Calculated properties

crystal  space group  functional  result
orthorhombic MnCo3Ga2  Cmmm  r²SCAN  3d orbital population per Mn atom (occupied states) 5.7; EF-referenced center of mass of the occupied Mn 3d partial DOS -2.39 eV; 3d orbital population per Co atom (occupied states) 7.9; EF-referenced center of mass of the occupied Co 3d partial DOS -1.88 eV; 4s orbital population per Ga atom (occupied states) 1.1; EF-referenced center of mass of the occupied Ga 4s partial DOS -7.56 eV
cubic IrPtGe  F-43m  r²SCAN  ε1 at 633 nm -5.0; dielectric loss factor ε″ at 633 nm wavelength 20
monoclinic Cs3NpO4(OH)2·3H2O  C2/c  r²SCAN  r2SCAN band gap before spin-orbit correction 1.93 eV
tetragonal Ca2Rh5AlP2  P4/mbm  r²SCAN  interband contribution to ε2 at 3 eV 9.1; interband contribution to ε2 at 5 eV 7.5
triclinic C24H20N2O12  P-1  r2SCAN with spin–orbit coupling  valence-band spin splitting 0.00 meV; k-linear spin-splitting coefficient of the valence band 0.00 eV Å; spin-orbit-induced spin splitting in the conduction band 0.00 meV; coefficient α of the linear-in-k spin splitting in the conduction band 0.00 eV Å
Rb3Na2InF9  P-3m1  r²SCAN  magnetic moment 0.07 μ_B/atom
rhombohedral Li3WF7  R3m  r2SCAN+U  volume per atom 11.8 A^3/atom
tetragonal PuCoBC  P4/nmm  r²SCAN  6d orbital population per Pu atom (occupied states) 2.4; 5f orbital population per Pu atom (occupied states) 5.0; EF-referenced center of mass of the occupied Pu 5f partial DOS -1.42 eV; 3d orbital population per Co atom (occupied states) 7.8; EF-referenced center of mass of the occupied Co 3d partial DOS -1.76 eV; 2p orbital population per B atom (occupied states) 2.4